Computed values

1. PNO [P32], C substituting for N, 16.7% C: TPSS calculated widest band gap in the vicinity of the Fermi level 3.319 eV, calculated E_LUMO − E_HOMO 0.720 eV
2. AlAuS₂ [C2/c]: GGA-PBEsol (remark: without LO-TO splitting) highest phonon wavenumber at q = 0 (without LO–TO splitting) 452 cm-1
3. CrCoMgS₄ [Imma]: r²SCAN+rVV10 maximum local spin moment 2.842 μ_B
4. NiPtCoFe(112̄0) surface [R3m], film 7.8 angstroms in thickness: HSE (remark: doubtful: it includes the strain energy of another functional's geometry) surface formation energy 1.86 J/m²